compound & symmetry & case & method & remark & highest optical phonon frequency at Γ [cm^-1] \\
\hline
monoclinic Se1 Te1 Zr1 & C2/m & -1.6% uniaxial strain along [100] & rVV10 & without LO-TO splitting & 222 \\
monoclinic Cl2 Se2 Th1 & C2/m & -3% biaxial strain in the (001) plane & r2SCAN+D3(BJ) & without LO-TO splitting & 296 \\
tetragonal Ag1 Ba2 Sr1 & P4mm & - & HSE & without LO-TO splitting & 98 \\
monoclinic Hf1 O7 Si2 V1 & C2 & at 4.5 GPa & PET-OMat-S (machine-learned potential) & without LO-TO splitting & 1175 \\
orthorhombic Al1 As1 O1 Zn1 & Pca2$_1$ & - & r2SCAN+D3(BJ) & without LO-TO splitting & 647 \\
tetragonal Al1 Ca1 Pt2 Ti1 & I$\bar{4}$m2 & - & MACE-MPA-0 (machine-learned potential) & without LO-TO splitting & 296 \\
orthorhombic As1 B4 P2 Sb1 & Pmm2 & at 15 GPa & r²SCAN & without LO-TO splitting & 819 \\
BaNi2P2 & I4/mmm & +1.2% biaxial strain in the (001) plane & HSE12 & without LO-TO splitting & 338 \\
orthorhombic Co1 Cu1 Ti1 W1 & Pmmm & - & GGA-PBEsol & without LO-TO splitting & 333 \\
orthorhombic Ag1 Au1 In1 Pd1 & Pmmm & - & HSE & without LO-TO splitting & 160 \\
WMoRu4Ir2 & Amm2 & - & GGA-PBEsol & without LO-TO splitting & 246 \\
tetragonal Co1 Ni1 O2 Te2 & P4mm & -2.4% biaxial strain in the (001) plane & GGA-PBEsol & without LO-TO splitting & 641 \\
trigonal F6 Ga1 In1 Mn1 & P312 & -3% biaxial strain in the (0001) plane & PET-OMat-S (machine-learned potential) & without LO-TO splitting & 474 \\
tetragonal Au2 Cu1 & I4/mmm & - & EAM (force field) & without LO-TO splitting & 177 \\
triclinic Ag1 Ba1 Br1 I5 & P1 & - & r²SCAN & without LO-TO splitting & 161 \\
tetragonal La1 O2 Te1 Y1 & I4mm & - & LDA & without LO-TO splitting & 478 \\